{"formula": "amorphous InGaZnO₄ quenched at 3 K/ps", "case": "O atom (neighbours Zn at 2.04 Å (which has 4 O), In at 2.15 Å (5 O), In at 2.18 Å (5 O), In at 2.18 Å (3 O); 2.98 Å from the defect) at an O vacancy holding one H (charge 0; as H on metal; the missing O was bonded to 3 In; nearest metals In at 2.1 Å, In at 2.1 Å, In at 2.2 Å, Zn at 2.9 Å and Ga at 3.5 Å)", "xc": "HSE06 on r2SCAN geometries", "remark": "not checked against measurements; a learned potential made the glass; it may ionize in a larger cell; this form is never the stable one in HSE06", "¹⁷O a_iso [MHz]": -81.5, "principal ¹⁷O HFCC (smallest in magnitude) [MHz]": -72.3, "intermediate-magnitude principal value of the ¹⁷O hyperfine tensor [MHz]": -73.3, "largest-magnitude ¹⁷O A-tensor principal component [MHz]": -99.0}